Simulation summary

According to r2SCAN+D3(BJ)-ATM, W$_{5}$Mo$_{4}$ (space group C2/m) has an electronic DOS in a window of about ±0.2 eV centered on the Fermi energy of 0.456 states/eV per atom. At the PBEsol level, NbS2 (space group P42/mnm) (at 2.5 GPa) shows an electronic DOS in a window of about ±0.2 eV centered on the Fermi energy of 0.519 states/eV per atom. At the PBEsol+D3(BJ) level, ε1-Cu3Ge (space group Pmmn) (+1.5% biaxial strain in the (001) plane, other dimensions held) shows an electronic DOS in a window of about ±0.2 eV centered on the Fermi energy of 0.267 states/eV per atom. According to HISS, ZnLaNi2As2 (space group P-3m1) has an electronic DOS in a window of about ±0.2 eV centered on the Fermi energy of 0.389 states/eV per atom. At the optPBE-vdW level, BaPtAl3 (space group I4mm) shows an electronic DOS in a window of about ±0.2 eV centered on the Fermi energy of 0.521 states/eV per atom. At the TM level, fluorite-type PtAl2 (space group Fm-3m) shows an electronic DOS in a window of about ±0.2 eV centered on the Fermi energy of 0.396 states/eV per atom and a mean Fermi speed of 9.882 10⁵ m/s. According to HSE06, Sc2PC (space group R-3m) (on the lattice of Sc2PO) has an electronic DOS in a window of about ±0.2 eV centered on the Fermi energy of 0.430 states/eV per atom and a mean Fermi speed of 5.879 10⁵ m/s. At the AM05 level, Nb (niobium) (space group Fd-3m) shows an electronic DOS in a window of about ±0.2 eV centered on the Fermi energy of 1.021 states/eV per atom. At the PBEsol level, NbRuIrCo (space group Pmmm) shows an electronic DOS in a window of about ±0.2 eV centered on the Fermi energy of 0.842 states/eV per atom, a mean Fermi speed of 4.121 10⁵ m/s, a VRH shear modulus G of 160.7 GPa, a Hill-averaged Young's modulus of 409.0 GPa, a Poisson's ratio (Hill) of 0.272 and a polycrystalline P-wave velocity of 6.138 km/s. At the r2SCAN+D3(BJ) level, ScPd$_{2}$CuGa$_{2}$ (space group P-3m1) shows an electronic DOS in a window of about ±0.2 eV centered on the Fermi energy of 0.398 states/eV per atom. At the PBEsol level, Fe2CoGa (space group F-43m) shows an electronic DOS in a window of about ±0.2 eV centered on the Fermi energy of 0.785 states/eV per atom, a mean Fermi speed of 2.486 10⁵ m/s, a spin polarization ratio near the Fermi energy of -34.34 % and a largest on-site spin moment of 2.556 μB. At the PBEsol level, VNi8 (space group I4/mmm) shows an electronic DOS in a window of about ±0.2 eV centered on the Fermi energy of 1.241 states/eV per atom, a spin polarization ratio near the Fermi energy of -30.12 %, a VRH shear modulus G of 104.4 GPa, a Hill-averaged Young's modulus of 273.1 GPa, an elastic tensor component C$_{11}$ of 405.0 GPa and an elastic tensor component C$_{12}$ of 106.1 GPa. According to AM05, RuO2 (space group P42/mnm) (+1.5% uniaxial strain along [100]) has an electronic DOS in a window of about ±0.2 eV centered on the Fermi energy of 0.589 states/eV per atom, a strain energy per atom of 0.576 meV per atom and a uniaxial tensile stress (negative in compression) of 1.283 GPa. According to HSE06, Ta$_{3}$Mn$_{2}$ (space group R-3m) has an electronic DOS in a window of about ±0.2 eV centered on the Fermi energy of 0.393 states/eV per atom, a VRH shear modulus G of 116.2 GPa, a Hill-averaged Young's modulus of 297.8 GPa, an elastic tensor component C$_{11}$ of 368.4 GPa, an elastic tensor component C$_{12}$ of 151.3 GPa and an elastic tensor component C$_{13}$ of 159.0 GPa. At the optB88-vdW level, Sn$_{6}$SiC (space group P3m1) shows an electronic DOS in a window of about ±0.2 eV centered on the Fermi energy of 0.244 states/eV per atom, a VRH shear modulus G of 22.42 GPa, a Hill-averaged Young's modulus of 57.19 GPa, an elastic tensor component C$_{11}$ of 69.71 GPa, an elastic tensor component C$_{12}$ of 30.59 GPa and an elastic tensor component C$_{13}$ of 21.87 GPa. At the HSE06 level, YPd5Ge (space group P4/mmm) shows an electronic DOS in a window of about ±0.2 eV centered on the Fermi energy of 0.127 states/eV per atom. According to PBEsol, Fe2Si (space group P-3m1) (+1% biaxial strain in the (0001) plane) has an electronic DOS in a window of about ±0.2 eV centered on the Fermi energy of 0.579 states/eV per atom, a spin polarization ratio near the Fermi energy of 52.26 %, a largest on-site spin moment of 2.564 μB, a strain energy per atom of 3.495 meV per atom and an average in-plane stress (tensile positive) of 5.341 GPa. At the LDA (VWN)+SOC level, Au$_{2}$In (space group I4/mmm) shows an electronic DOS in a window of about ±0.2 eV centered on the Fermi energy of 0.329 states/eV per atom and a mean Fermi speed of 10.95 10⁵ m/s. At the HISS+SOC level, PtZnAgSb (space group F-43m) shows an electronic DOS in a window of about ±0.2 eV centered on the Fermi energy of 0.326 states/eV per atom and a mean Fermi speed of 6.486 10⁵ m/s. At the r2SCAN level, Cu3AsS4 (space group P-43m) (+2% uniaxial strain along [110]) shows an electronic DOS in a window of about ±0.2 eV centered on the Fermi energy of 0.289 states/eV per atom, a strain energy per atom of 1.970 meV per atom and a uniaxial tensile stress (negative in compression) of 1.663 GPa. At the r2SCAN+SOC level, Sc$_{2}$ZrZn (space group P4mm) shows an electronic DOS in a window of about ±0.2 eV centered on the Fermi energy of 1.121 states/eV per atom and a mean Fermi speed of 1.834 10⁵ m/s. According to optPBE-vdW, orthorhombic copper monotelluride (+4.5% biaxial strain in the (001) plane) has an electronic DOS in a window of about ±0.2 eV centered on the Fermi energy of 0.507 states/eV per atom, a mean Fermi speed of 5.329 10⁵ m/s and an average in-plane stress (tensile positive) of 2.312 GPa. At the r2SCAN level, Co$_{2}$LiSn (space group Fm-3m) (on the lattice of Co2FeSn) shows an electronic DOS in a window of about ±0.2 eV centered on the Fermi energy of 0.517 states/eV per atom, a mean Fermi speed of 4.447 10⁵ m/s and a largest on-site spin moment of 0.000 μB. At the MS-PBEl level, TiOs$_{2}$Ge (space group Fm-3m) shows an electronic DOS in a window of about ±0.2 eV centered on the Fermi energy of 0.020 states/eV per atom.